HCOOH(ads) → CHOH(ads) + O(ads) on Ru(101̄5) at a CO precoverage of 8.9 nm⁻², 1.35 nm² cell; harmonic transition-state theory on rev-vdW-DF2 (remark: this method missed its lab check on clean surfaces' barriers; the layer rearranges into a higher form than its reference, and a lower one may exist; the barrier may be too high, as the path starts above the reactants' lowest state; the search may have missed a lower arrangement of the layer); 200 °C forward rate constant, log10(k/s⁻¹) -0.8; 300 °C forward rate constant, log10(k/s⁻¹) 1.5; 400 °C forward rate constant, log10(k/s⁻¹) 3.1; log10 of the reverse rate coefficient in s⁻¹ per surface site at 300 °C, for unit coverages of the reacting species 4.8
Ta(CH₃O)₄N* dissociation into Ta(CH₃O)₄* and N* on the N-terminated ε-TaN(101̄1) surface; harmonic transition-state theory on rev-vdW-DF2 (remark: this method missed its lab check on barriers; the saddle has no imaginary mode on a rigid slab; the barrier may be too low, as DFT didn't follow the whole path); 200 °C forward rate constant, log10(k/s⁻¹) 5.2; 300 °C forward rate constant, log10(k/s⁻¹) 6.5; 400 °C forward rate constant, log10(k/s⁻¹) 7.5; log10 of the reverse rate coefficient in s⁻¹ per surface site at 300 °C, for unit coverages of the reacting species 5.6